Simulation summary

Formula, Symmetry, Theory, Result
orthorhombic Eu3GaO, "Cmcm, #63", r2SCAN, crystallographic density Dx 7.39 g/cm^3; atomisation energy per atom 3.85 eV/atom; Fermi-level density of states 1.152 per eV per atom
cubic Bi12ZrO20, "I23, #197", r2SCAN, crystallographic density Dx 8.96 g/cm^3; decomposition energy (negative if stable) 24 meV/atom; atomisation energy per atom 4.21 eV/atom
monoclinic Sr8Sn2Se3S, "C2/m, #12", r2SCAN, crystallographic density Dx 4.02 g/cm^3; decomposition energy (negative if stable) 102 meV/atom; atomisation energy per atom 3.83 eV/atom
trigonal Na2PbS2, "P-3, #147", r2SCAN, crystallographic density Dx 4.26 g/cm^3; decomposition energy (negative if stable) 15 meV/atom; atomisation energy per atom 3.19 eV/atom
orthorhombic Li2HgCl4, "Imma, #74", r²SCAN+rVV10, crystallographic density Dx 3.92 g/cm^3; decomposition energy (negative if stable) 23 meV/atom; atomisation energy per atom 2.87 eV/atom
trigonal Ca4ThGe3, "P-31m, #162", r2SCAN, crystallographic density Dx 4.47 g/cm^3; decomposition energy (negative if stable) 68 meV/atom; atomisation energy per atom 3.94 eV/atom; Fermi-level density of states 0.18 per eV per atom
rhombohedral CeCmO4, "R-3m, #166", r2SCAN, crystallographic density Dx 9.39 g/cm^3; decomposition energy (negative if stable) 9 meV/atom; atomisation energy per atom 6.55 eV/atom
tetragonal KTl3Cr2V2F12, "P-4m2, #115", r2SCAN, crystallographic density Dx 6.09 g/cm^3; decomposition energy (negative if stable) 56 meV/atom; atomisation energy per atom 4.34 eV/atom